In3Al2N4Sb (space group R3m)
functional: rSCAN
density of states within about 0.2 eV of the Fermi level: 0.110 states/eV per atom

tetragonal CoNiP (cobalt nickel phosphide) (space group P4/nmm)
functional: HSEsol
remark: doubtful: the average over energy may be far from the value at the Fermi level itself, and can even change the other way
density of states within about 0.2 eV of the Fermi level: 0.075 states/eV per atom

orthorhombic In2Fe2SbTe3 (space group Imm2)
functional: GGA-PBEsol
density of states within about 0.2 eV of the Fermi level: 1.323 states/eV per atom
spin polarisation near the Fermi level: -58.73 %
largest spin moment on one atom: 2.767 μB

monoclinic Sr2Cu6Sn intermetallic (space group C2/m)
functional: r²SCAN
density of states within about 0.2 eV of the Fermi level: 0.391 states/eV per atom

tetragonal Ta5Re3 intermetallic (space group P4/mmm)
functional: HSE
density of states within about 0.2 eV of the Fermi level: 0.223 states/eV per atom

NiCo4Ge2 (space group R-3m), +1.5% biaxial strain in the (0001) plane, other dimensions held
functional: HISS
density of states within about 0.2 eV of the Fermi level: 0.295 states/eV per atom
spin polarisation near the Fermi level: -19.50 %
largest spin moment on one atom: 1.876 μB

cubic HfAuF6 (hafnium gold fluoride) (space group Fm-3m)
functional: SOGGA
density of states within about 0.2 eV of the Fermi level: 0.698 states/eV per atom

hexagonal Co5Al intermetallic (space group P-62m), under biaxial strain of +1% in the (0001) plane
functional: LDA
density of states within about 0.2 eV of the Fermi level: 1.279 states/eV per atom
spin polarisation near the Fermi level: -59.01 %
largest spin moment on one atom: 1.343 μB
energy relative to the unstrained cell: 2.756 meV/atom
mean in-plane stress, positive in tension: 4.656 GPa

W2TiTe6 (space group P-6m2)
functional: optB88-vdW
density of states within about 0.2 eV of the Fermi level: 0.216 states/eV per atom

orthorhombic WMoIrCu intermetallic (space group Pmm2), +2% strain along [010], no Poisson relaxation
functional: r²SCAN
density of states within about 0.2 eV of the Fermi level: 0.650 states/eV per atom
mean Fermi velocity: 4.216 10⁵ m/s
energy relative to the unstrained cell: 9.048 meV/atom
uniaxial stress, positive in tension: 9.965 GPa

Fe3Cu3C2 (space group R32)
functional: r²SCAN
density of states within about 0.2 eV of the Fermi level: 0.539 states/eV per atom
spin polarisation near the Fermi level: -53.93 %
largest spin moment on one atom: 1.872 μB

hexagonal Sc4AlC2Pb (space group P-6m2)
functional: GGA-PBEsol
density of states within about 0.2 eV of the Fermi level: 0.473 states/eV per atom
shear modulus (Hill average): 62.62 GPa
Young's modulus (Hill average): 153.7 GPa
elastic constant C11: 194.5 GPa
elastic constant C12: 59.57 GPa
elastic constant C13: 38.50 GPa

tetragonal MnPt7Si2 (manganese platinum silicide) (space group I4/mmm), -3% strain along [001], no Poisson relaxation
functional: SOGGA
density of states within about 0.2 eV of the Fermi level: 0.431 states/eV per atom
spin polarisation near the Fermi level: 11.79 %
largest spin moment on one atom: 3.695 μB

tetragonal Ti2Ir2Co2CdGa (space group P-4m2), using the Ti2Ir2Co2ZnGa cell parameters
functional: r2SCAN+rVV10
density of states within about 0.2 eV of the Fermi level: 0.334 states/eV per atom
spin polarisation near the Fermi level: 60.07 %
largest spin moment on one atom: 1.090 μB

trigonal Hf3C2N (space group P-3m1)
functional: PBEsol+D3(BJ)-ATM
density of states within about 0.2 eV of the Fermi level: 0.159 states/eV per atom

monoclinic PtTa2S4Se2 (space group C2/m), at 6 GPa
functional: rev-vdW-DF2
density of states within about 0.2 eV of the Fermi level: 0.162 states/eV per atom